Simulation summary

reaction Ru(acac)3* + O* → Ru(CH3C(O)CHC(CH2)O)(acac)2* + OH* on Ru(0001) precovered with 5.0 O per nm², 1.59 nm² cell, acac: acetylacetonate by harmonic transition-state theory on optB88-vdW//rev-vdW-DF2 (remark: the same calculation in rev-vdW-DF2 missed its lab check on clean surfaces' barriers; may be too fast, as any rise to the separated fragments isn't counted) -> 200 °C forward rate constant per site at unit coverages, log10(k/s⁻¹) 3.2, 300 °C forward rate constant per site at unit coverages, log10(k/s⁻¹) 4.9, 400 °C forward rate constant per site at unit coverages, log10(k/s⁻¹) 6.0
SiH$_{2}$(CH$_{3}$)$_{2}$* dissociation to SiH(CH$_{3}$)$_{2}$* + H* at the (110) surface of molybdenum by harmonic transition-state theory on rev-vdW-DF2 (remark: this method missed its lab check on barriers; it probably has a faster way to split) -> lg(k$_{fwd}$/s⁻¹) at 200 °C 12.7, lg(k$_{fwd}$/s⁻¹) at 300 °C 12.7, lg(k$_{fwd}$/s⁻¹) at 400 °C 12.7, common logarithm of the rate constant of the back reaction in s⁻¹ per site, at 300 °C and unit coverages 10.3, base-10 logarithm of the reactive sticking coefficient at 300 °C 0.0
Zn(C$_{2}$H$_{5}$)$_{2}$* → Zn(C$_{2}$H$_{5}$)* + C$_{2}$H$_{5}$* on Ir(111) precovered with 15.5 Zn atoms/nm², supercell area of 1.03 nm² by harmonic transition-state theory on rev-vdW-DF2 (remark: this method missed its lab check on clean surfaces' barriers; may be too fast, as any rise to the separated fragments isn't counted) -> lg(k$_{fwd}$/s⁻¹) at 200 °C 10.2, lg(k$_{fwd}$/s⁻¹) at 300 °C 10.5, lg(k$_{fwd}$/s⁻¹) at 400 °C 10.7, base-10 logarithm of the reactive sticking coefficient at 300 °C -1.9
reaction Rh(C2H4)(acac)* → Rh(acac)* + C2H4* on Rh(211), acac: acetylacetonate by harmonic transition-state theory on r2SCAN+rVV10//rev-vdW-DF2 (remark: the same calculation in rev-vdW-DF2 missed its lab check on barriers; the slab's lower magnetic state isn't used) -> lg(k$_{fwd}$/s⁻¹) at 200 °C 8.9, lg(k$_{fwd}$/s⁻¹) at 300 °C 9.5, lg(k$_{fwd}$/s⁻¹) at 400 °C 9.9, common logarithm of the rate constant of the back reaction in s⁻¹ per site, at 300 °C and unit coverages 5.6
elementary step MoO$_{2}$(NH)Cl$_{2}$* + H* → MoO$_{2}$(NH)Cl* + HCl* on β-Mo$_{2}$N(001) with mixed Mo/N termination by harmonic transition-state theory on optB88-vdW//rev-vdW-DF2 (remark: the same calculation in rev-vdW-DF2 missed its lab check on barriers; only an estimate, as no saddle converged) -> 200 °C forward rate constant per site at unit coverages, log10(k/s⁻¹) -8.1, 300 °C forward rate constant per site at unit coverages, log10(k/s⁻¹) -4.3, 400 °C forward rate constant per site at unit coverages, log10(k/s⁻¹) -1.6